First-principles data

DFT-r2SCAN predicts that LaAu$_{2}$Sn$_{3}$ (C2/m) has an optical reflectivity R at 450 nm of 58 %, an optical reflectivity R at 550 nm of 60 %, an optical reflectivity R at 633 nm of 62 % and an optical reflectivity R at 650 nm of 63 %.
DFT-r2SCAN gives ScZr$_{2}$Ag (Pmma) an optical reflectivity R at 450 nm of 56 %, an optical reflectivity R at 550 nm of 61 %, an optical reflectivity R at 633 nm of 59 % and an optical reflectivity R at 650 nm of 59 %.